Formula & System & Method & Remark & Bond length Cl-B [Å] & Height above the adsorbate-free surface's top heavy atom [Å] \\
\hline
bare (10-10) face of beta-Si$_3$N$_4$ & Cl atom (bonded to B) of intact adsorbed BCl3, coverage 0.76 per nm² & r2SCAN+rVV10 & at best metastable, as a reacted form is lower; a bond of the surface opens & 1.72 & 2.8 \\